According to r2SCAN ΔSCF on r2SCAN+rVV10 geometries, a surface Co atom (bonded to 9 Co, and to O of the adsorbate; 0.1 Å above the adsorbate-free surface's top heavy atom; one of 2 alike) beside the adsorbed product of the step OMe* → O* + CH3* (earlier: OMe is adsorbed alone) on pristine cobalt (0001) substrate (areal coverage of 1.19 per square nanometer) (remark: the product may have lower forms; about the mean of a spin-split line) has a core-level Co 2p3/2 binding-energy shift (relative to the substrate's own line) of 0.08 eV, an initial-state part of the Co 2p3/2 shift (relative to the substrate's own line) of 0.08 eV and a final-state (screening) part of the Co 2p3/2 shift (relative to the substrate's own line) of 0.00 eV.